{"formula": "clean NiSi(010) slab (Miller indices referred to the Pnma cell with b shortest)", "case": "surface Si atom (bonded to 6 Ni and Si; 1.7 Å below the surface's top heavy atom; one of 8 alike)", "xc": "r2SCAN+rVV10", "remark": "the thin slab distorts; the surface is metastable, as it has a lower form", "smallest bond length d(Si–Ni) [Å]": 2.19, "longest Si-Ni bond distance [Å]": 2.35, "bonded Si–Si distance [Å]": 2.57}